Calculated properties

dried amorphous SiO2 surface exposing strained Si sites (free OH density 1.4 nm⁻²), reaction SiH3Cl → SiH3* + Cl* (opening one of the surface's Si-O bonds), surface cell area 1.45 nm² by r2SCAN+rVV10 (remark: one patch of a glass that a learned potential made; the slab has a lower form) → d_Si-O (new bond, product state) 1.66 angstrom, d_Cl-Si (new bond, product state) 2.05 angstrom